DFT results

HSE06 ΔSCF on r²SCAN+rVV10 geometries gives an N atom (in C11H25HfN3; bonded to H, 2 C and Hf) of reacted HfCp(NMe2)3 (turned into C11H25HfN3 (with H2 from the slab, on O)) on hydroxylated β-Ga2O3(010), with 5.8 terminal OH and 5.8 bridging OH per nm² (coverage 0.73 per nm²) (remark: its lab check passed, but had no case like this; other products may be lower) a N 1s core ionization energy (relative to the vacuum level of the surface with no adsorbate, calibrated using one experimental peak) of 405.74 eV.
PBEsol on HSE06 geometries gives a C vacancy (charge -2; 3.7 Å into the 4H-SiC from the interface; nearest its centre are Si at 1.3 Å, Si at 1.8 Å and Si at 1.9 Å) in a stack of SiO₂/4H-SiC(11̄00) (remark: atoms' shifts narrowly missed their lab check; one small model of the interface) a defect-induced initial-state C 1s binding-energy shift for one atom 3.1 Å from the defect center (3rd highest value among 3 site types at that distance) of -1.09 eV, a defect-induced ΔEB(C 1s) (initial state, one atom 3.1 Å from the defect center, 2nd highest of 3 distinct values there) of -0.95 eV, a defect-induced ΔEB(C 1s) (initial state, one atom 3.1 Å from the defect center, highest of 3 distinct values there) of -0.70 eV, a defect-induced initial-state Si 2p core-level shift for one atom 3.2 Å from the defect center of -0.94 eV, a defect-induced C 1s XPS binding energy shift in the initial-state approximation, averaged over the 4 atoms forming the lower-valued of 2 sets located 3.2 Å from the center of the defect of -0.97 eV and an initial-state contribution to the defect-induced C 1s binding-energy shift ΔEB of an individual atom 3.2 Å from the defect center (algebraically higher of 2 distinct shifts at that distance) of -0.90 eV.
DFT (r2SCAN) predicts that an In atom (bonded to 5 O; to 6 O without the defect; 2.12 Å from the defect) at an O vacancy with one H 2.5 Å away (charge -1; as H on metal; the missing O was bonded to 1 In and 3 Zn; the metals nearest to the vacant site are Zn at 1.5 Å, Zn at 1.7 Å, In at 2.1 Å, Zn at 2.1 Å and Zn at 3.1 Å) in non-crystalline In-Zn oxide of metal composition In:Zn = 1:3 (remark: not checked against measurements; a learned potential made the glass; it may ionize in a larger cell; metals trap two of the electrons, and in HSE06 such forms are almost never as stable as charge +1; without the cell's charged background, about 0.2 eV higher per unit of positive charge; with the core hole its sign may differ) has an In 1s XPS binding energy shift (initial-state approximation) referenced to the mean of all In sites in the defect-free film of 0.29 eV and an In 1s binding energy shift without final-state effects, relative to the same atom in the absence of the defect of 0.28 eV.
DFT (r2SCAN) gives 3C-SiC (space group F-43m) doped with 3.0×10²¹ cm⁻³ Be occupying 6.25% of the Si sites (regular array of uncharged dopant atoms, r2SCAN-optimized cell of the undoped host, site point group -43m, spin-orbit effects omitted) (remark: not checked against measurements; another form is close in energy, and other methods may prefer it; the band is ill-defined at some k-points; the Fermi level is uncertain) a hole Fermi energy measured down from the top of the valence band of 0.425 eV and a height of the conduction-band minimum (CBM) above the Fermi energy of 2.121 eV.
r²SCAN+rVV10 gives the band of the Mo-Cl stretch of Cl bonded to Ir and Mo (one mode per cell) at the reacting site after the step MoO2Cl2 → MoOCl2* + O* on clean Ir(111) surface (1.0 nm² surface cell) (remark: the product may have lower forms) an average interatomic distance in the bonds that stretch of 2.333 Å, a Cartesian IFC between the bonded atoms in the bond direction of 9.7 eV/Å² and an assigned motion's contribution to the vibrational band of 71 %.
DD-r²SCAN predicts that Ge on Si's site next to interstitial N in diamond cubic Si (Fd-3m) (net spin 0 μB at charge +1 and 1 μB at charge 0) (remark: other motions may carry the capture; such barriers missed their lab check, and real ones can be far lower) has a non-radiative electron-capture barrier by Marcus theory, starting from charge state +1 of 0.58 eV.
PBE0-D3(BJ)/SMD//B3LYP-D4 with no outer waters gives the aqueous conversion of [Cd(SO4)(OH)(H2O)3]⁻ (distorted trigonal bipyramidal, singlet, ligand bound by 1 sulfuryl O) to [Cd(SO4)(OH)(H2O)2]⁻ (tetrahedral, singlet, ligand bound by 1 sulfuryl O) (balanced by liquid water; ligand, in any protonation state: sulfate) (remark: not checked against measurements) a standard Gibbs energy difference (products − reactants) at 25 °C of -1.3 kJ mol⁻¹.
r²SCAN ΔSCF on r²SCAN+rVV10 geometries predicts that a surface Hf atom (bonded to 3 O and 4 F, and to N of the adsorbate; 2.6 Å below the adsorbate-free surface's top heavy atom) beside intact adsorbed Hf(NMe2)4 on amorphous HfO₂ bearing 6.7 fluorine atoms per square nanometer (adsorbed at a surface density of 0.84 × 10¹⁴ per cm²) (remark: its lab check passed, but had no case like this; one small patch, and a learned potential made the glass; the surface is metastable, as it has a lower form; its calibration, in a metal, may not carry over; less sure for a transition metal in a compound) has a Hf 4f7/2 core ionization energy (relative to the vacuum level of the surface with no adsorbate, calibrated using one experimental peak) of 22.49 eV.